At the r2SCAN+rVV10 level, the band of the rock of CH3 bonded to N (mixed with the antisymmetric deformation of CH3 bonded to N; the highest in wavenumber of 3 such; 3 modes per cell) at the reacting site after the step B-O-H* + Hf(NMe2)4 → B-O-Hf(NMe2)3* + HNMe2 (earlier: BCl3 binds at O-H and loses Cl as HCl, then H2O replaces the grafted group's Cl with OH, releasing HCl (twice)) on SiO2(101) (α-cristobalite, 4.9 single silanols/nm²) (cell area 1.6 nm²) (remark: such values missed their lab check in r2SCAN+rVV10; the product may have lower forms) shows a harmonic wavenumber (intensity-weighted mean) of 1274 cm-1.